Mg3Sn [P6_3/mmc], 119Sn Mössbauer spectroscopy; r²SCAN; isomer shift against CaSnO3 or SnO2 (Sn): 2.10 mm/s; quadrupole splitting (Sn): -0.16 mm/s; field gradient Vzz (Sn): 1.93 ×10²¹ V/m²; field gradient's asymmetry (Sn): 0.00
TiCrSb [Pnma]; r²SCAN; electrons per atom (filled shells, Sb 5p): 3.8; band centre from the Fermi level (filled shells, Sb 5p): -4.16 eV
Cs2CoSiO4 [Cmc2_1]; r2SCAN+U; hole mass (along c): 6.0 m_e; hole mass (along a): 11 m_e
Ca2Fe12As7 [Pm]; r²SCAN; volume: 14.9 Å³ per atom
K3TaTeSe3 [R3m]; r2SCAN+rVV10; bulk modulus: 18 GPa
La2YRh4As3 [P-4m2]; r²SCAN; nearest neighbours (Rh–As): 2.45 Å; nearest neighbours (Y–Rh): 2.78 Å; nearest neighbours (La–As): 3.16 Å
C17H20O3 [P-1]; HSE; calculated band gap: 4.20 eV
SrCaY2Se4 [P2/m]; r2SCAN+rVV10 (remark: metallic, and in good metals electrons carry most of the heat); bulk over shear modulus: 1.60; longitudinal sound speed: 4.92 km/s; transverse sound speed: 2.87 km/s; mean sound speed: 3.19 km/s; Debye temperature: 322 K; minimum lattice thermal conductivity: 0.69 W/(m K)